Computed values

Formula & System & Functional & Remark & d_NN(B–In) [Å] & B–In stretching force constant for the nearest In atom [eV/Å²] & d(B–In) for the 2nd–4th nearest In atoms [Å] & Radial force constant k_r between B and each of the 2nd to 4th closest neighbouring In atoms [eV/Å²] \\
\hline
indium monophosphide & boron on the phosphorus site (BP), neutral defect with 2 unpaired electrons & HSE06 & rough, as its electronic state depends on the k-points & 2.33 & 6.1 & 2.37 & 3.1 \\